Calculated properties

Formula, Case, Theory, Remark, Result
clean (111) surface of copper, "reaction AlH3(NMe3) → AlH2(NMe3)* + H* (AlH3(NMe3) = trihydrido(trimethylamine)aluminium) at a full inhibitor layer of butanethiol (bound by BuSH → C4H9S* + ½ H2; 6.1 per nm²), 1.48 nm² supercell", rev-vdW-DF2//r²SCAN+rVV10, "not checked against measurements; a surface atom is drawn up, over an unknown barrier; from a constrained structure, not a true saddle", ETS relative to the separated reactants 3.04 eV; activation barrier from the adsorbed state 3.30 eV
amorphous MoO3 with 4.1 OH per nm² (a model of molybdenum's native oxide), "tricarbonyl(trimethylenemethane)ruthenium adsorbed on a full inhibitor layer of ethanol (bound by EtOH + OH* → C2H5O* + H2O; 3.4 per nm²), less one molecule per cell,, 1.46 nm² cell", transition-state theory on optB88-vdW//r²SCAN+rVV10, not checked against measurements; one patch of a glass that a learned potential made; with estimated vibrations, Arrhenius activation energy of molecular desorption at 250 °C 0.80 eV; log10 k_des (k_des in s⁻¹) for desorption of the intact molecule at 150 °C 8.0; log10 k_des (k_des in s⁻¹) for desorption of the intact molecule at 250 °C 9.9; log10 k_des (k_des in s⁻¹) for desorption of the intact molecule at 350 °C 11.1
"hydroxylated monoclinic HfO2(-111), with 2.3 terminal OH and 2.3 bridging OH per nm²", "reaction O-H* + MoO2Cl2 → O-MoO2Cl* + HCl at a full inhibitor layer of (dimethylamino)trimethylsilane (bound by SiMe3(NMe2) + H* → SiC3H9* + C2H7N; 3.1 per nm²), less one molecule per cell,, 1.31 nm² cell, gas at 10 Pa", transition-state theory on HSE06-D3(BJ)//r²SCAN+rVV10, "not checked against measurements; a lower path may exist; from a constrained structure, not a true saddle; the reference layer relaxed to a lower form; the top may be a constrained point on the way into the layer; with estimated vibrations", "base-10 logarithm of the per-site net rate in s⁻¹ at 250 °C, assuming no competing reactions -4.8; base-10 logarithm of the per-site net rate in s⁻¹ at 400 °C, assuming no competing reactions -0.9; base-10 logarithm of the per-site net rate in s⁻¹ at 550 °C, assuming no competing reactions 0.7"
H-covered Si0.5Ge0.5(100)-(2×1) in which both atoms of every dimer carry one H each, "reaction MoCl5 → MoCl4* + Cl* (opening one of the surface's Si-Ge bonds), 1.22 nm² supercell", rev-vdW-DF2//r²SCAN+rVV10, not checked against measurements; one random arrangement of the alloy; other bonds change too, "ΔE_rxn (separated reactants → adsorbed products, surface annealed) -1.04 eV"
bare cubic-phase TaN(100) with a distortion, "reaction HfCpCl3 → C5H4Cl3Hf* + H* (by C-H scission, on the surface's metal atoms; HfCpCl3 = trichloro(cyclopentadienyl)hafnium), 10 Pa gas pressure, 1.54 nm² cell", transition-state theory on optB88-vdW//r²SCAN+rVV10, r2SCAN+rVV10 missed its lab check on sticking probabilities; its electronic state is in doubt; the ideal slab's distortion is peculiar to this cell; with estimated vibrations, Arrhenius activation energy for reaction from the adsorbed state (250 °C) 1.02 eV; log10[k(250 °C)/s⁻¹] for the adsorbed precursor state reacting 2.7
clean TiC (100) facet, "tricarbonyl(trimethylenemethane)ruthenium adsorbed on a full inhibitor layer of butanethiol (bound by BuSH → C4H9S* + H*; 2.5 per nm²), less one molecule per cell,, 1.21 nm² supercell", optB88-vdW//r²SCAN+rVV10, not checked against measurements, "adsorption energy of the intact molecule, negative when bound -1.50 eV"
"Si(100)-(2×1), with one H on each dimer atom, carrying the product of Si-H* + Ru(tmm)(CO)3 → Si-Ru(CO)3(tmm·H)*", "H2 adsorbed, 10 Pa gas pressure, 1.18 nm² cell", transition-state theory on rev-vdW-DF2//r²SCAN+rVV10, not checked against measurements; the precursor's own reaction is doubtful, "log10 of the equilibrium fractional coverage by the intact molecule at 250 °C, ignoring reactions -7.1"
"methylated amorphous SiO2 (a model of SiOCH), with 2.8 Si-CH3 and 1.4 OH per nm²", "dicobalt hexacarbonyl tert-butylacetylene adsorbed, 1.45 nm² cell, gas at 10 Pa", transition-state theory on optB88-vdW//r²SCAN+rVV10, not checked against measurements; one patch of a glass that a learned potential made; the slab may have a lower form, "log10 of the equilibrium fractional coverage by the intact molecule at 250 °C, ignoring reactions -6.1"
(0001)-oriented β-Si3N4 surface functionalized with chlorine at 6.0 atoms/nm² and NH at 6.0 groups/nm², "reaction N-H* + RuO4 → N-RuO3(OH)*, 1.50 nm² supercell", HSE06-D3(BJ)//r²SCAN+rVV10, r2SCAN+rVV10 missed its lab check on barriers, activation barrier from the adsorbed state 3.29 eV; ETS relative to the separated reactants 2.96 eV
"Ge(100)-(2×1), with one H on each dimer atom", "reaction Ge-H* + B2H6 → Ge-B2H5* + H2, 1.28 nm² cell", rev-vdW-DF2//r²SCAN+rVV10, not checked against measurements; other bonds change too, "energy of the adsorbed products relative to the separated reactants -0.15 eV; overall reaction energy, separated reactants to separated products -0.10 eV; ΔE_des (gaseous product) 0.05 eV"
"Mo(110), with half a layer of O in threefold hollows (2×1)", "reaction Ru(tmm)(CO)3 → RuC6H6O2* + CO* (Ru(tmm)(CO)3 = tricarbonyl(trimethylenemethane)ruthenium), 1.12 nm² cell", rev-vdW-DF2//r²SCAN+rVV10, not checked against measurements, energy of the adsorbed products relative to the separated reactants -0.90 eV
clean (0001) surface of ruthenium, "reaction [C4H9Si]H* + HfCl4 → [C4H9Si]HfCl3* + HCl at a full inhibitor layer of butylsilane (bound by SiH3(nBu) → SiC4H10* + H2; 6.3 per nm²), less one molecule per cell,, 10 Pa gas pressure, 1.57 nm² cell", transition-state theory on rev-vdW-DF2//r²SCAN+rVV10, "not checked against measurements; from a constrained structure, not a true saddle; the reference layer relaxed to a lower form; the top may be a constrained point on the way into the layer; with estimated vibrations", log10[k(250 °C)/s⁻¹] for the adsorbed precursor state reacting -16.1
clean TiN (100) facet, "tricarbonyl(trimethylenemethane)ruthenium adsorbed on a full inhibitor layer of butanoic acid (bound by nPrCOOH → C4H7O2* + ½ H2; 5.6 per nm²), less one molecule per cell,, 10 Pa gas pressure, 1.78 nm² cell", transition-state theory on optB88-vdW//r²SCAN+rVV10, not checked against measurements; its electronic state is in doubt; with estimated vibrations, "log10 of the equilibrium fractional coverage by the intact molecule at 250 °C, ignoring reactions -9.2"
hydrogen-terminated 4H-SiC(0001) surface with one H bonded to each topmost Si, "(cyclopentadienyl)tris(dimethylamido)hafnium adsorbed, 0.98 nm² supercell", rev-vdW-DF2//r²SCAN+rVV10, not checked against measurements; on the hexagonally stacked one of this polytype's two terraces, "adsorption energy of the intact molecule, negative when bound -0.58 eV"
hydroxylated rutile SnO2(110) with terminal and bridging OH at 4.7 and 4.7 per nm² respectively, "reaction O-H* + MoO2Cl2 → O-MoO2Cl* + HCl, 1.29 nm² supercell", HSE06-D3(BJ)//r²SCAN+rVV10, not checked against measurements; sensitive to the slab's thickness, "energy of the adsorbed products relative to the separated reactants -0.74 eV; overall reaction energy, separated reactants to separated products -0.50 eV; ΔE_des (gaseous product) 0.24 eV"
"amorphous Ta2O5 with 4.7 OH per nm², carrying the product of O-H* + Mo(NMe2)4 → O-Mo(NMe2)3* + HNMe2 (with further changes of bonds)", "H2 adsorbed, 1.27 nm² supercell", r²SCAN+rVV10, one patch of a glass that a learned potential made; the precursor's own reaction is doubtful; the slab has a lower form, minimum distance between hydrogen atoms of the molecule and surface hydrogen atoms 2.10 Å; adsorbate net charge from Bader analysis 0.01 e
"disordered RuO2 layer on Ru(0001), with 3.8 OH per nm² (a model of ruthenium's native oxide)", "inhibitor layer of pyridine (bound by pyridine → pyridine*), 1.57 nm² supercell", r²SCAN+rVV10, this method missed its lab check on layers' densities and losses; one more molecule would fit; one patch of a glass that a learned potential made, "saturation density of molecules, until sites are exhausted or further molecules bind over 0.5 eV more weakly than the first 1.9 molecules per nm²"
amorphous Al2O3 with 7.2 OH per 100 Å² of surface, "reaction O-[C10H23Si]* + MoO2Cl2 → O-MoOCl2(O[C10H23Si])* at a full inhibitor layer of (dimethylamino)dimethyl(octyl)silane (bound by SiMe2(nOct)(NMe2) + H* → SiC10H23* + C2H7N; 2.7 per nm²), less one molecule per cell,, 10 Pa gas pressure, 1.11 nm² cell", transition-state theory on HSE06-D3(BJ)//r²SCAN+rVV10, not checked against measurements; one patch of a glass that a learned potential made; the slab has a lower form; with estimated vibrations, log10[k(400 °C)/s⁻¹] for the adsorbed precursor state reacting 3.0
hydroxylated monoclinic ZrO2(-111) with 4.5 bridging OH nm⁻², "MoCl5 adsorbed on a full inhibitor layer of ethanol (bound by EtOH + OH* → C2H5O* + H2O; 4.5 per nm²), less one molecule per cell,, 1.33 nm² supercell", r²SCAN+rVV10, not checked against measurements; includes a rearrangement of the surface, "adsorption energy of the intact molecule, negative when bound -1.87 eV"
bare Rh(111), "reaction MoOCl4 → MoOCl3* + Cl*, 0.99 nm² cell, gas at 10 Pa", transition-state theory on rev-vdW-DF2//r²SCAN+rVV10, "this method missed its lab check on sticking probabilities; a lower, reacted state exists; an upper limit; its electronic state is in doubt; no saddle was found; r2SCAN+rVV10's magnetism here may be an artefact", log10 of the probability of reaction per gas-surface collision at 250 °C 0.0
"W native oxide, modeled as a-WO3 with 4.1 OH/nm²", "reaction C5H13O2Si* + H2 → C5H14O2Si + H* at a full inhibitor layer of trimethoxy(propyl)silane (bound by Si(nPr)(OMe)3 + H* → SiC5H13O2* + CH4O; 2.0 per nm²), 10 Pa gas pressure, 1.46 nm² cell", transition-state theory on r²SCAN+rVV10, this method missed its lab check on layers' densities and losses; one patch of a glass that a learned potential made; the saddle covers only part of the step; with estimated vibrations, "base-10 logarithm of the per-site net rate in s⁻¹ at 150 °C, assuming no competing reactions -26.7; base-10 logarithm of the per-site net rate in s⁻¹ at 250 °C, assuming no competing reactions -21.1; base-10 logarithm of the per-site net rate in s⁻¹ at 350 °C, assuming no competing reactions -17.4; base-10 logarithm of the per-site net rate in s⁻¹ at 450 °C, assuming no competing reactions -14.6"
bare TiSi2 (C54) (001), "dimethylbis(methylcyclopentadienyl)hafnium adsorbed, 1.57 nm² supercell", optB88-vdW//r²SCAN+rVV10, not checked against measurements; includes a rearrangement of the surface; the slab has a lower form, "adsorption energy of the intact molecule, negative when bound -1.73 eV"
"hydroxylated wurtzite ZnO(0001), with 5.6 bridging OH per nm²", "reaction MoCl5 → MoCl4* + Cl* at a full inhibitor layer of aniline (bound by aniline + OH* → C6H6N* + H2O; 4.9 per nm²), less one molecule per cell,, 1.44 nm² cell", r²SCAN+rVV10, "not checked against measurements; the inhibitors move aside, over an unknown barrier; the polar slab has an unscreened field; the top may be a constrained point on the way into the layer; the top of the way in, as none of the reaction's own was located", "ETS relative to the separated reactants -0.76 eV; ΔETS = ETS(with inhibitor) − ETS(without inhibitor), best site on each surface 3.52 eV"
clean (110) surface of tungsten, "reaction C2H5S* + H2O → C2H6S + OH* at a full inhibitor layer of diethyl sulfide (bound by Et2S → C2H5S* + C2H5*; 2.7 per nm²), 10 Pa gas pressure, 1.48 nm² cell", transition-state theory on r²SCAN+rVV10, this method missed its lab check on layers' densities and losses; the loss may only thin the layer; the reference surface relaxed to a lower form, "base-10 logarithm of the per-site net rate in s⁻¹ at 150 °C, assuming no competing reactions -14.5; base-10 logarithm of the per-site net rate in s⁻¹ at 250 °C, assuming no competing reactions -10.7; base-10 logarithm of the per-site net rate in s⁻¹ at 350 °C, assuming no competing reactions -8.2; base-10 logarithm of the per-site net rate in s⁻¹ at 450 °C, assuming no competing reactions -6.3"